First-principles data

Al$_{2}$Pd$_{3}$Zn (P4/mmm), lattice parameters set to Mg$_{2}$Pd$_{3}$Zn values
functional: r²SCAN+SOC
average DOS within approximately ±0.2 eV of the Fermi level: 0.408 states/eV per atom

In$_{3}$AlN$_{3}$As (Pmm2)
functional: vdW-DF3-opt1
average DOS within approximately ±0.2 eV of the Fermi level: 0.113 states/eV per atom

MnIrCo4 (F-43m)
functional: HSE06 hybrid DFT
remark: doubtful: the k-mesh, or the interpolation on it, may be too coarse
average DOS within approximately ±0.2 eV of the Fermi level: 0.519 states/eV per atom
spin polarisation near the Fermi level: -53.87 %

Hf2Ge (I4/mcm), -2% biaxial strain in the (001) plane
functional: DFT-LDA
average DOS within approximately ±0.2 eV of the Fermi level: 0.461 states/eV per atom

V$_{4}$SnB$_{2}$Se (P-6m2)
functional: r2SCAN meta-GGA
average DOS within approximately ±0.2 eV of the Fermi level: 0.554 states/eV per atom

SrAg$_{2}$PbS$_{4}$ (I-42m), uniaxial strain ε = -1.5% along [100]
functional: AM05
average DOS within approximately ±0.2 eV of the Fermi level: 0.568 states/eV per atom

RhPdCuAl (F-43m), P = 6 GPa
functional: DFT (PBEsol)
average DOS within approximately ±0.2 eV of the Fermi level: 0.274 states/eV per atom
⟨v$_{F}$⟩: 6.301 10⁵ m/s

V$_{6}$RuPd (Pm-3)
functional: BEEF-vdW
average DOS within approximately ±0.2 eV of the Fermi level: 0.936 states/eV per atom

TaPt4 (I4/m)
functional: HSEsol
average DOS within approximately ±0.2 eV of the Fermi level: 0.703 states/eV per atom

L12 TiAl3 (Pm-3m), -0.5% uniaxial strain along [110]
functional: HSE12s
average DOS within approximately ±0.2 eV of the Fermi level: 0.494 states/eV per atom
⟨v$_{F}$⟩: 5.849 10⁵ m/s
energy relative to the unstrained structure: 0.219 meV atom⁻¹
applied uniaxial stress (σ > 0 for tension): -0.950 GPa

W$_{3}$Ir$_{5}$ (Amm2), lattice parameters set to V$_{3}$Ir$_{5}$ values
functional: DFT (PBEsol)
average DOS within approximately ±0.2 eV of the Fermi level: 0.522 states/eV per atom

Ba$_{2}$Zn$_{2}$SiGa (P-6m2)
functional: r²SCAN+SOC
average DOS within approximately ±0.2 eV of the Fermi level: 0.522 states/eV per atom

Ta$_{3}$Ni$_{2}$ (I4/mmm)
functional: DFT (PBEsol)
average DOS within approximately ±0.2 eV of the Fermi level: 0.755 states/eV per atom
G$_{H}$: 62.94 GPa
E$_{Hill}$: 172.5 GPa
single-crystal elastic constant C11: 264.6 GPa
single-crystal elastic constant C12: 229.8 GPa
single-crystal elastic constant C13: 179.1 GPa

TaNb2Mo3Al2 (C2)
functional: rVV10
average DOS within approximately ±0.2 eV of the Fermi level: 0.951 states/eV per atom

YZrC$_{2}$ (P4/mmm), lattice parameters set to YZrN$_{2}$ values
functional: DFT-LDA
average DOS within approximately ±0.2 eV of the Fermi level: 0.373 states/eV per atom
⟨v$_{F}$⟩: 6.813 10⁵ m/s

B2 RhAl (Pm-3m), -3% biaxial strain in the (110) plane
functional: r²SCAN+rVV10
average DOS within approximately ±0.2 eV of the Fermi level: 0.266 states/eV per atom
⟨v$_{F}$⟩: 5.647 10⁵ m/s
energy relative to the unstrained structure: 35.30 meV atom⁻¹
mean biaxial stress (tension positive): -15.13 GPa

Li$_{4}$In$_{3}$Ga (P4/mmm), lattice parameters set to Mg$_{4}$In$_{3}$Ga values
functional: r²SCAN+rVV10
average DOS within approximately ±0.2 eV of the Fermi level: 0.327 states/eV per atom

Ni$_{5}$Sn (R32)
functional: r2SCAN meta-GGA
average DOS within approximately ±0.2 eV of the Fermi level: 1.265 states/eV per atom

WRuAg$_{2}$ (Ama2)
functional: DFT (PBEsol)
average DOS within approximately ±0.2 eV of the Fermi level: 0.617 states/eV per atom
G$_{H}$: 53.49 GPa
E$_{Hill}$: 143.9 GPa
Poisson's ratio (Hill): 0.345
longitudinal wave velocity of the polycrystalline aggregate: 4.131 km s⁻¹
aggregate shear-wave velocity V$_{S}$: 2.010 km s⁻¹

ScZn$_{3}$ (P6$_{3}$/mmc)
functional: HSE06 hybrid DFT
average DOS within approximately ±0.2 eV of the Fermi level: 0.354 states/eV per atom

Ta$_{4}$Nb$_{3}$ (P6/mmm)
functional: r²SCAN-L
average DOS within approximately ±0.2 eV of the Fermi level: 0.965 states/eV per atom

β-Sn
functional: r2SCAN meta-GGA
average DOS within approximately ±0.2 eV of the Fermi level: 0.444 states/eV per atom
⟨v$_{F}$⟩: 13.21 10⁵ m/s

SrCa2AuN (P4/mmm)
functional: LAK
average DOS within approximately ±0.2 eV of the Fermi level: 0.509 states/eV per atom

SrMgIrGa (R3m)
functional: r²SCAN+SOC
average DOS within approximately ±0.2 eV of the Fermi level: 0.547 states/eV per atom